Calculated properties

[r2SCAN+rVV10] PtSSe/PtS₂ van der Waals bilayer sliding from AbC AcB to AbC BaC stacking, upper PtSSe layer with Se facing PtS₂, S facing vacuum and Pt in between, sites lettered from the bottom, anions in capitals, strained to a common lattice (remark: not checked against measurements): lattice constant = 3.565 Å, biaxial strain of the PtS2 layer = 1.06 %, biaxial strain of the PtSSe (Se-Pt-S from the bottom) layer = -1.16 %, magnitude of the electrostatic potential step across a lone PtSSe layer on this lattice = 0.736 V, change in the electrostatic potential step (vacuum above minus below) = -176.0 mV, switchable 2D polarization (half the magnitude of the change in the vertical dipole per area) = 0.779 pC/m
[r2SCAN+rVV10] HfSSe/ZrS₂ van der Waals bilayer sliding from AbC AcB to AbC BaC stacking, upper HfSSe layer with Se facing ZrS₂, S facing vacuum and Hf in between, sites lettered from the bottom, anions in capitals, strained to a common lattice (remark: not checked against measurements): lattice constant = 3.682 Å, biaxial strain of the ZrS2 layer = 0.14 %, biaxial strain of the HfSSe (Se-Hf-S from the bottom) layer = -0.14 %, magnitude of the electrostatic potential step across a lone HfSSe layer on this lattice = 0.052 V, change in the electrostatic potential step (vacuum above minus below) = -97.5 mV, switchable 2D polarization (half the magnitude of the change in the vertical dipole per area) = 0.431 pC/m